Calculated properties

We ran DFT (r2SCAN) on the (10-13) surface of NaRhTe2 (sodium rhodium telluride) (P-3m1) and found that its surface energy per unit area is 0.45 J/m². We ran r2SCAN+rVV10 on the (1 1 0) zirconium tetrachloride surface (P2/c) and found that its surface energy per unit area is 0.12 J/m².